Calculated properties

When bcc Na(100) on wurtzite-derived Mg2PN3(100) is calculated with r2SCAN+rVV10 with HSE06 band edges (remark: this method failed a lab check: a barrier's change between two metals on one substrate), the n-type Schottky barrier height is 2.88 eV and the p-type Schottky barrier height is 2.27 eV.
We ran r2SCAN+rVV10 on rhombohedral Sb2Te3(0001) covered by scheelite CaWO4(001) and found that its ideal work of separation is 0.279 J/m2, its minimum atom–atom distance between film and substrate is 3.22 Å and its interfacial dipole energy is 0.187 eV.
When an orthorhombic Sr2SnS4(010)/cubic Ge(110) heterostructure is calculated with r2SCAN+rVV10 with HSE06 band edges, the VBM of Sr2SnS4 relative to Ge is -1.79 eV and the CBM of Sr2SnS4 relative to Ge is 1.12 eV.
When tetragonal CaO2(001) covered by monoclinic CuAl(11-2) is calculated with r2SCAN+rVV10, the minimum atom–atom distance between film and substrate is 1.71 Å and the interfacial dipole energy is 0.856 eV.
We ran derived from HSE06 and from an estimate of the branch point (r2SCAN+rVV10) on InAl2N3 (space group Cmc21) and found that its shifted branch point energy E_BP above the conduction band edge is -0.795 eV.
We ran r2SCAN+rVV10 on orthorhombic Ag2GeO3(001) covered by rock-salt NaI(100) and found that its ideal work of separation is 0.866 J/m2, its minimum atom–atom distance between film and substrate is 2.14 Å and its interfacial dipole energy is -1.65 eV.
When C49 ZrSi2(001) on orthorhombic YCuS2(101), lattice match 2 is calculated with r2SCAN+rVV10 with HSE06 band edges (remark: this method failed a lab check: a barrier's change between two metals on one substrate), the n-type Schottky barrier height is 0.766 eV and the p-type Schottky barrier height is 1.89 eV.
When D03 Fe3Al(100) covered by tetragonal Fe2B(101) is calculated with r2SCAN+rVV10, the ideal work of separation is 4.54 J/m2, the minimum atom–atom distance between film and substrate is 2.03 Å and the contact potential difference Φ(Fe2B) − Φ(Fe3Al) is 0.181 eV.
We ran r2SCAN+rVV10 on cubic SrZrO3(100) covered by orthorhombic YSi(001), lattice match 2 (remark: this method failed a lab check: work of separation) and found that its ideal work of separation is 1.38 J/m2.
We ran r2SCAN+rVV10 on rhombohedral Al2O3(01-12) covered by rock-salt KI(100) and found that its ideal work of separation is 0.576 J/m2, its minimum atom–atom distance between film and substrate is 2.75 Å and its interfacial dipole energy is -0.919 eV.
We ran dielectric-dependent PBE0 on a-YO1.29N0.14 on 4H-SiC (remark: a learned potential made the glass) and found that its computed E_g,ins is 4.31 eV.
We ran r2SCAN+rVV10 on orthorhombic MgB7(011) covered by hexagonal WSe2(0001) and found that its ideal work of separation is 0.611 J/m2, its minimum atom–atom distance between film and substrate is 2.27 Å and its interfacial dipole energy is -0.641 eV.